DFT results

Q: What does r2SCAN+rVV10 give for molybdenum (100) surface, bare before adsorption, with 7.6 × 10¹⁴ Br atoms/cm² adsorbed (cell area 0.79 nm²) (remark: from a provisional projection; r2SCAN+rVV10's magnetism here may be an artefact)?
A: The arithmetic mean of the Br-Mo ICOHP over added Br atoms bonded to 4 Mo is -1.39 eV and the average Br–Mo ICOBI of added Br atoms coordinated to 4 Mo is 0.23.